1. SrCuAgTe2 (I-4m2, #119): optPBE-vdW energy of mixing ΔE_mix (reference states: SrAg2Te2 and SrCu2Te2, both in space group I4/mmm) 30.88 meV per atom
2. Sr2Cu3AgTe4 (C222): revTPSS (remark: doubtful: it includes the strain energy of another functional's geometry) energy of mixing ΔE_mix (reference states: SrAg2Te2 and SrCu2Te2, both in space group I4/mmm) 16.75 meV per atom